Computed values

Q: What does HSE12s give for ordered Sn0.25Ge0.75P (space group C2/m)?
A: The computed energy gap is 0.2 eV.

Task: estimate the PET-OMAD-S (machine-learned potential) result for Sb4Se3 (space group R-3m).
Answer: bulk modulus B0 39 GPa

Task: estimate the DFT-r2SCAN result for Au2InGaSe2Te2 (space group C2).
Answer: minimum optical phonon frequency ω_min at the Γ point (imaginary modes negative) -29.74 cm-1

Q: What does DFT (LDA) give for V6Ga2C (space group I4/mmm) (remark: doubtful: the cell's symmetry or starting geometry may have kept it from a lower structure)?
A: The near-Fermi-level density of states (DOS, window half-width ≈ 0.2 eV) is 0.866 states/eV per atom.